Calculated properties

| formula | symmetry | case | functional | result |
|---|---|---|---|---|
| HgCd₂ZnLa₄Si₄ | C2 | at 3 gigapascals | r2SCAN | longest center-to-vertex distance in the Si coordination polyhedron 2.558 angstrom; (V − V0)/V0 -3.588 % |
| Sr₂Si₃ | Cmcm | - | r2SCAN | longest center-to-vertex distance in the Si coordination polyhedron 2.415 angstrom |
| SnGe₂Si₂ | Imm2 | - | r2SCAN | longest center-to-vertex distance in the Si coordination polyhedron 2.566 angstrom |
| Al₄Ru₆SiGe | C2/m | uniaxial strain ε = +1% along [100] | r2SCAN | longest center-to-vertex distance in the Si coordination polyhedron 2.589 angstrom; average strain perpendicular to the loading direction -0.258 % |
| Ga₃Ru₈V₄Si | Pmmm | uniaxial strain ε = -3% along [010] | r2SCAN | longest center-to-vertex distance in the Si coordination polyhedron 2.554 angstrom; average strain perpendicular to the loading direction 0.924 % |
| SnSi3O8 | Immm | -0.75% uniaxial strain along [100] | r2SCAN | longest center-to-vertex distance in the Si coordination polyhedron 1.973 angstrom; average strain perpendicular to the loading direction 0.243 % |
| orthorhombic ZnCu₂SiS₄ | - | uniaxial strain ε = +3% along [010] | r2SCAN | longest center-to-vertex distance in the Si coordination polyhedron 2.154 angstrom; average strain perpendicular to the loading direction -0.852 % |
| δ-Ni₂Si | - | biaxially strained by -2.25% in the (100) plane | r2SCAN | longest center-to-vertex distance in the Si coordination polyhedron 2.883 angstrom; εzz (z normal to the (100) plane) 3.609 % |
| CuMnSc₂Si₄ | Amm2 | biaxially strained by -1.2% in the (001) plane | r2SCAN | longest center-to-vertex distance in the Si coordination polyhedron 3.088 angstrom; εzz (z normal to the (001) plane) 0.732 % |